Calculated properties

compound, system, functional, remark, nuclear quadrupole coupling constant C_Q of ⁷¹Ga [MHz]
amorphous InGaZnO4 quenched at 3 K/ps, "Ga atom (bonded to 4 O at 1.80 to 1.89 Å), quenched sample no. 8, free of defects", HSE06 on r2SCAN geometries, "such values missed their lab check; a learned potential made the glass; the sign means little, as η is near 1", -15.4